Q: What does DFT-PBE give for a 2D slab of Pt3 S2 Se6 Sn1 (uniaxial ε = -0.8% along the shortest lattice translation)?
A: The in-plane transverse strain is 0.188 %.